HgZn₃S₂Se₂ (Amm2, no. 38), +2% biaxial strain in the (010) plane, other dimensions held
functional: PBE0@PBE
calculated smallest direct gap: 2.365 eV

Sn₅S₃Se₇ (Cm, no. 8), +6.75% shear strain between [010] and [100]
functional: HSE06@PBE
calculated smallest direct gap: 1.212 eV

pyrite-type zinc diselenide (Pa-3, no. 205)
functional: PBE0@PBE
calculated smallest direct gap: 2.457 eV

Pb₃STe₂ (I4/mmm, no. 139), +1.2% uniaxial strain along [001]
functional: HSE06@PBE
calculated smallest direct gap: 0.430 eV